With r2SCAN+rVV10, we obtain for SiMe3(OEt) adsorbed on amorphous SiO2 with 4.1 OH per nm² (0.69 intact molecules per nm²) (remark: this method missed its lab check; one small patch, and a learned potential made the glass; the surface is metastable, as it has a lower form) an adsorption energy (negative if bound) of -1.01 eV.
Calculations on Zn(C$_{2}$H$_{5}$)F adsorbed on the W (110) facet with rev-vdW-DF2 (remark: this method missed its lab check; an adsorbate has partly split) yield an adsorption energy (negative if bound) of -2.07 eV and a formation energy (against Zn(s), CH4(g), HF(g) and H2(g)) of -0.31 eV.
Calculations on BF$_{3}$ on mono-H-terminated Si(100)-(2×1), both dimer atoms carrying one H each (0.85 intact molecules per nm²) with rev-vdW-DF2//r2SCAN+rVV10 (remark: not checked against measurements) yield an adsorption energy (negative if bound) of -0.17 eV.
With optB88-vdW//rev-vdW-DF2, we obtain for atomic Cl adsorbed on Al-terminated θ-CuAl2(001) precovered with 8.2 Cl per nm² (cell cross-section 1.46 nm^2) (remark: the same calculation in rev-vdW-DF2 missed its lab check on clean surfaces; the surface itself rearranges) an adsorption energy (negative if bound) of -3.45 eV and a change in adsorption energy from the clean surface (positive if weaker) of 0.48 eV.
Calculations on EtSH adsorbed on θ-TaN(0001), with a full layer of NH in the places of the next N (coverage 1.12 per nm², intact) with rev-vdW-DF2 (remark: not checked against measurements; an idealized termination) yield an adsorption energy (negative if bound) of -0.36 eV.
With RPBE//rev-vdW-DF2, we obtain for Al(CH3)3 adsorbed on Ru(0001) precovered with 5.9 CH3 per nm² (1.02 nm² cell) (remark: the same calculation in rev-vdW-DF2 missed its lab check on clean surfaces; the layer rearranges into a higher form than its reference, and a lower one may exist) an adsorption energy (negative if bound) of 0.56 eV.
Calculations on SiI$_{3}$N(C(CH$_{3}$)(NCH$_{3}$))(CH$_{3}$) adsorbed at the δ-Ni$_{2}$Si(100) facet terminated by nickel atoms (cell edges ordered b < a < c) with optB88-vdW//rev-vdW-DF2 (remark: the same calculation in rev-vdW-DF2 missed its lab check; a lower, chelated state may have been missed; some starts fell apart, so it may be short-lived) yield an adsorption energy (negative if bound) of -2.13 eV and a formation energy (against CH4(g), NH3(g), SiH4(g), HI(g) and H2(g)) of -0.43 eV.
Calculations on RuCp2 adsorbed on amorphous HfO2 with 6.7 OH per nm² (0.84 intact molecules per nm²) with RPA@PBEsol//r2SCAN+rVV10 (remark: not checked against measurements; one small patch, and a learned potential made the glass) yield an adsorption energy (negative if bound) of -0.79 eV.
Calculations on atomic Br adsorbed on bare NiSi(010), in the setting Pnma, whose b is the shortest axis (coverage of 0.89 × 10¹⁴ cm⁻²) with r2SCAN+rVV10 (remark: not checked against measurements; the thin slab distorts; the surface is metastable, as it has a lower form) yield an adsorption energy (negative if bound) of -3.41 eV and an adsorption energy (against half a free Br2 molecule) of -2.24 eV.
With RPBE-D3//r2SCAN+rVV10, we obtain for Pt(MeCp)Me3 adsorbed on β-Si3N4(0001) with 6.0 F and 6.0 NH per nm² (coverage 0.67 per nm², intact) (remark: not checked against measurements) an adsorption energy (negative if bound) of -0.58 eV.
Calculations on NH$_{3}$ adsorbed on a bare anatase TiO$_{2}$(101) slab (0.86 intact molecules per nm²) with ωB97M-V//r2SCAN+rVV10 yield an adsorption energy (negative if bound) of -1.28 eV.
With r2SCAN+rVV10, we obtain for NH$_{3}$(ads) on surface-fluorinated wurtzite-structure ZnO(10$\bar{1}$0) with 11.9 F per 100 Å² (0.75 intact molecules per nm²) (remark: not checked against measurements; the surface is metastable, as it has a lower form; a bond of the surface opens) an adsorption energy (negative if bound) of -1.34 eV.